{"formula": "gaseous SiMe2(vinyl)", "case": "name: dimethyl(vinyl)silicon", "xc": "B2GP-PLYP-D3(BJ)//ωB97X-D3(BJ)", "remark": "not checked against measurements", "vertical ionization energy [eV]": 6.99, "adiabatic ionization energy [eV]": 6.06, "vertical electron affinity [eV]": 0.43, "adiabatic electron affinity [eV]": 0.94, "anion vertical detachment energy [eV]": 1.45}